Q: What does ωB97M-V//r2SCAN+rVV10 give for HI-adsorbed α-quartz SiO₂ (0001) surface, 9.7 geminal silanol groups/nm² (not dissociated, surface concentration 0.70E14 cm-2) (remark: the same calculation in r2SCAN+rVV10 missed its lab check)?
A: The adsorption energy (negative if bound) is -0.25 eV.

Q: What does HSE06-D3//r2SCAN+rVV10 give for Si₂Cl₆ on clean β-Ga₂O₃(010) (not dissociated, surface concentration 0.73E14 cm-2) (remark: not checked against measurements; partly dissociated, with a bond stretched by over 18%; the surface is metastable, as it has a lower form; at best metastable, as a reacted form is lower in r2SCAN+rVV10)?
A: The adsorption energy (negative if bound) is -3.25 eV.

Task: estimate the rev-vdW-DF2 result for BH3 adsorbed on bare CoSi2(111), ending in a Si-Co-Si trilayer (coverage 0.91 per nm², intact) (remark: not checked against measurements; counts from the monomer, though the vapour can be largely dimers).
Answer: adsorption energy (negative if bound) -1.49 eV

Q: What does rev-vdW-DF2//r2SCAN+rVV10 give for SiCl₄ on the fully Si–H terminated Si(110) surface (not dissociated, surface concentration 0.80E14 cm-2) (remark: not checked against measurements)?
A: The adsorption energy (negative if bound) is -0.30 eV.